First-principles data

Compound; Symmetry; Functional; Au-site Vzz [×10²¹ V/m²]; η of the EFG at Au; Unsigned quadrupole coupling constant (QCC) of Au [MHz]; Highest pure quadrupole resonance frequency of gold [MHz]
YAuO2; #194; r²SCAN; -37.0; 0.00; 490; 245